[PBEsol] In7P6As (R3m): shear modulus (VRH average) = 31.39 GPa, aggregate Young's modulus Y (VRH) = 81.12 GPa, stiffness matrix element C11 = 113.8 GPa, stiffness matrix element C12 = 44.08 GPa, stiffness matrix element C13 = 37.08 GPa
[PBEsol] Ag2BaGeCl6 (R3): shear modulus (VRH average) = 4.79 GPa, aggregate Young's modulus Y (VRH) = 13.62 GPa, stiffness matrix element C11 = 36.00 GPa, stiffness matrix element C12 = 28.14 GPa, stiffness matrix element C13 = 25.98 GPa
[PBEsol] Ra2SrHf2O7 (I4/mmm): shear modulus (VRH average) = 65.81 GPa, aggregate Young's modulus Y (VRH) = 168.4 GPa, stiffness matrix element C11 = 274.0 GPa, stiffness matrix element C12 = 68.90 GPa, stiffness matrix element C13 = 64.75 GPa
[PET-OMat-S+D3(BJ) (machine-learned potential)] YVS4 (P-1): shear modulus (VRH average) = 11.84 GPa, aggregate Young's modulus Y (VRH) = 30.05 GPa, Poisson's ratio ν_H in the Hill approximation = 0.269
[PET-MAD-S 1.6 (machine-learned potential)] Mg2TeF2 (I4/mmm): shear modulus (VRH average) = 28.74 GPa, aggregate Young's modulus Y (VRH) = 75.42 GPa, stiffness matrix element C11 = 172.5 GPa, stiffness matrix element C12 = 23.63 GPa, stiffness matrix element C13 = 18.33 GPa, stiffness matrix element C33 = 140.4 GPa
[PET-MAD-S 1.6 (machine-learned potential)] KBiF6 (P312): shear modulus (VRH average) = 5.06 GPa, aggregate Young's modulus Y (VRH) = 13.29 GPa, stiffness matrix element C11 = 16.15 GPa, stiffness matrix element C12 = 7.58 GPa, stiffness matrix element C13 = 9.35 GPa, stiffness matrix element C33 = 25.51 GPa
[PBEsol] PbAg2S2 (P-3m1): shear modulus (VRH average) = 21.75 GPa, aggregate Young's modulus Y (VRH) = 59.17 GPa, stiffness matrix element C11 = 99.94 GPa, stiffness matrix element C12 = 57.84 GPa, stiffness matrix element C13 = 55.39 GPa
[PET-OMAD-S+D3(BJ) (machine-learned potential)] LiCuInAlS4 (I-4): shear modulus (VRH average) = 22.60 GPa, aggregate Young's modulus Y (VRH) = 60.77 GPa, stiffness matrix element C11 = 81.35 GPa, stiffness matrix element C12 = 54.50 GPa, stiffness matrix element C13 = 56.19 GPa, stiffness matrix element C33 = 89.42 GPa
[PET-OMat-S (machine-learned potential)] filled β-cristobalite-type CsTaN2 (Fd-3m): shear modulus (VRH average) = 29.92 GPa, aggregate Young's modulus Y (VRH) = 81.77 GPa, stiffness matrix element C11 = 127.8 GPa, stiffness matrix element C12 = 89.22 GPa, stiffness matrix element C44 = 40.16 GPa, Poisson's ratio ν_H in the Hill approximation = 0.366
[PET-OMAD-S (machine-learned potential)] LiAgPtSn (F-43m): shear modulus (VRH average) = 17.88 GPa, aggregate Young's modulus Y (VRH) = 50.81 GPa, stiffness matrix element C11 = 108.1 GPa, stiffness matrix element C12 = 106.2 GPa, stiffness matrix element C44 = 55.02 GPa, Poisson's ratio ν_H in the Hill approximation = 0.421
[MACE-MPA-0 (machine-learned potential)] FeRhPt4 (Amm2): shear modulus (VRH average) = 70.78 GPa, aggregate Young's modulus Y (VRH) = 192.3 GPa, Poisson's ratio ν_H in the Hill approximation = 0.359, longitudinal sound speed in the polycrystalline material = 4.298 km s⁻¹, transverse acoustic velocity v_T in polycrystalline form = 2.018 km s⁻¹, Debye temperature from elastic wave velocities = 274.5 K
[PET-MAD-S 1.6 (machine-learned potential)] SnGe7Pb4 (P3m1): shear modulus (VRH average) = 21.22 GPa, aggregate Young's modulus Y (VRH) = 55.38 GPa, stiffness matrix element C11 = 75.34 GPa, stiffness matrix element C12 = 33.23 GPa, stiffness matrix element C13 = 30.01 GPa, stiffness matrix element C33 = 89.69 GPa